Computed values

Formula, System, Theory, Remark, "log₁₀ of the net reaction rate per surface site (s⁻¹) at 150 °C, side reactions ignored", "log₁₀ of the net reaction rate per surface site (s⁻¹) at 250 °C, side reactions ignored", "log₁₀ of the net reaction rate per surface site (s⁻¹) at 350 °C, side reactions ignored", "log₁₀ of the net reaction rate per surface site (s⁻¹) at 450 °C, side reactions ignored"
"methylated amorphous SiO2 (a model of SiOCH), with 2.8 Si-CH3 and 1.4 OH per nm²", "reaction O-H* + MoOCl4 → O-MoCl4(OH)*, 1.45 nm² cell, gas at 10 Pa", transition-state theory on HSE06-D3(BJ)//r2SCAN+rVV10, "r2SCAN+rVV10 missed its lab check on sticking probabilities; one patch of a glass that a learned potential made; the product can fall back, so it assumes a further step that takes 1 s; the slab may have a lower form; with estimated vibrations", -14.1, -14.1, -14.1, -14.1